Task: estimate the LAK ΔSCF on r²SCAN geometries result for an In atom (neighbours O at 2.05, 2.10, 2.26 and 2.40 Å; H at 1.76 Å; nearest metal Zn at 3.13 Å; 1.76 Å from the defect) at interstitial H (charge -1; as H on metal; nearest metals In at 1.8 Å, Ga at 2.7 Å, Zn at 2.8 Å, Ga at 3.1 Å and In at 3.3 Å) in amorphous InGaZnO4 of low density (4.75 g/cm³) (remark: not checked against measurements; a learned potential made the glass; usually not the lowest form at this charge; without the cell's charged background, about 0.2 eV higher per unit of positive charge).
Answer: In 3d core-level shift (CLS) from the mean In binding energy in the pristine film 0.17 eV